First-principles data

[r2SCAN ΔSCF on r2SCAN+rVV10 geometries] clean (111) surface of iridium, surface Ir atom (bonded to 9 Ir, and to Zn of the adsorbate; level with the adsorbate-free surface's top heavy atom; one of 3 alike) beside reacted ZnMe2 (split into CH3Zn (on Ir) and CH3 (on Ir)), surface concentration Γ = 0.98 nm⁻² (remark: its lab check passed, but had no case like this; other products may be lower): Ir 4f7/2 core-level binding energy relative to EF (calibrated against one experimental peak) = 60.29 eV, iridium 4f7/2 core-electron binding energy shift (ΔCEBE) from the same level in the substrate = -0.52 eV, initial-state term of ΔEB(Ir 4f7/2) relative to the substrate line = -0.53 eV, final-state term of ΔEB(Ir 4f7/2) relative to the substrate peak = 0.01 eV